1. gaseous Sb(OEt)⁻, doublet, anion of: ethoxoantimony: ωB97X-D3(BJ) Hirshfeld charge on the Sb atom -0.55 e, Hirshfeld charge on the ethoxo ligand -0.45 e, Hirshfeld spin population on the Sb atom 0.90, Hirshfeld spin population on the ethoxo ligand 0.10
2. amorphous InGaZnO4 cooled from the melt at 3 K/ps, O atom (bonded to 1 In, 1 Ga and 2 Zn; to 1 In, 1 Ga and 1 Zn without the defect; 3.58 Å from the defect) at an O vacancy holding one H (charge -1; as H on metal; the missing O was bonded to 2 In, 1 Ga and 1 Zn; nearest metals Zn at 1.7 Å, Ga at 1.7 Å, In at 2.0 Å, In at 2.3 Å and Zn at 3.2 Å): HSE06 on r²SCAN geometries (remark: such values missed their lab check; a learned potential made the glass; it may ionize in a larger cell; metals trap two of the electrons, and in HSE06 such forms are almost never as stable as charge +1) quadrupole coupling C_Q of ¹⁷O -2.33 MHz
3. the gas-phase dissociative ionization e⁻ + WPhCl5 → WPhCl4⁺ + Cl + 2 e⁻: PBE0-D3(BJ)//ωB97X-D3(BJ) (remark: not checked against measurements) thermochemical threshold energy at 0 K 9.63 eV
4. free-standing (001) slab of monoclinic (P21/c) Hf0.5Zr0.5O2 with 4 cation layers, Hf and Zr in alternate planes, bare: PBEsol on r²SCAN+rVV10 geometries (remark: not checked against measurements) surface energy (mean of both faces) 1.60 J/m2, energy relative to the bulk monoclinic (P21/c) phase 662.7 meV per cation, energy of the crystal that it was cut from relative to the bulk monoclinic (P21/c) phase 0.1 meV per cation, magnitude of the difference between its faces' vacuum levels 0.05 eV